Crystal	Symmetry	System	Theory	Remark	nH(295 K) from the magnitude of the mean Hall coefficient [×10²² cm⁻³]	Hall-effect mobility at 295 K per nm of carrier mean free path [cm2/V·s]
Ca3Ga5	Cmcm	r2SCAN structure, axes a < b < c	LAK + Boltzmann transport with a constant mean free path	the same calculation in r2SCAN missed its lab check; so anisotropic that a polycrystal's value can lie far from the mean	1.35	1.43
L12 Pt3Ag	Pm-3m, no. 221	geometry optimized at the r²SCAN level	r2SCAN + Boltzmann transport with a constant mean free path	this method missed its lab check	7.59	1.18
Al1 N1 Ti3	Pm-3m, no. 221	geometry optimized at the r²SCAN level	r2SCAN + Boltzmann transport with a constant mean free path	this method missed its lab check; the lattice has imaginary phonons at 295 K in one or more functionals	1.50	2.01
B1 La1 Pt2	P6222, no. 180	geometry optimized at the r²SCAN level	PBEsol + Boltzmann transport with a constant mean free path	the same calculation in r2SCAN missed its lab check	0.975	2.19
Nb5Pd4As4	I4/m	r2SCAN structure	r2SCAN + SOC + Boltzmann transport with a constant mean free path	the same calculation in r2SCAN missed its lab check	1.65	1.45
Au2 Pb1	Fd-3m, no. 227	geometry optimized at the r²SCAN level	r2SCAN + SOC + Boltzmann transport with a constant mean free path	the same calculation in r2SCAN missed its lab check	0.223	5.88
Re7B3	P63mc	r2SCAN structure	PBEsol + Boltzmann transport with a constant mean free path	the same calculation in r2SCAN missed its lab check	16.3	0.245
Ba1 P2 Pd2	P4/mmm, no. 123	geometry optimized at the r²SCAN level	HSE06 + Boltzmann transport with a constant mean free path	the same calculation in r2SCAN missed its lab check; so anisotropic that a polycrystal's value can lie far from the mean	3.98	0.708
Al1 Mg3 Pt2	Fd-3m, no. 227	geometry optimized at the r²SCAN level	HSE06 + Boltzmann transport with a constant mean free path	the same calculation in r2SCAN missed its lab check	23.0	0.148
CaZn2Ge2	I4/mmm	r2SCAN structure	HSE06 + Boltzmann transport with a constant mean free path	the same calculation in r2SCAN missed its lab check	21.7	0.114
B2 C2 Lu1	P4/mbm, no. 127	geometry optimized at the r²SCAN level	r2SCAN + Boltzmann transport with a constant mean free path	this method missed its lab check	2.28	1.80
rhombohedral trinickel diselenide	-	geometry optimized at the r²SCAN level	r2SCAN + SOC + Boltzmann transport with a constant mean free path	the same calculation in r2SCAN missed its lab check	5.51	0.623